Calculated properties

According to HSE06 ΔSCF on r2SCAN+rVV10 geometries, a Zr atom (in C6H18N3Zr; bonded to 3 N, and to 3 O of the surface) of the adsorbed product of the step O-H* + Zr(NMe2)4 → O-Zr(NMe2)3* + HNMe2 on hydroxylated α-Al$_{2}$O$_{3}$(0001) termination with 15.3 μ-OH/nm² (coverage 0.73 per nm²) (remark: not checked against measurements; the product may have lower forms; less sure for a transition metal in a compound) has a core-level Zr 3d5/2 binding-energy shift (relative to Zr bonded to 4 N in gaseous Zr(NMe2)4) of -0.66 eV.